Computed values

1. Ge$_2$Sb$_2$Te$_5$ (Cm, monoclinic), +3% biaxial strain parallel to (001): rev-vdW-DF2 average volume per atom 33.7 A^3/atom
2. GaCuO$_2$ (Cmc2$_1$, orthorhombic), -0.75% biaxial strain parallel to (001): DFT (PBE) theoretical band-gap energy 0.00 eV; vs observed: unstrained GaCuO2 (phase not stated): optical gap = 3.6 eV (direct absorption edge, at F and L points)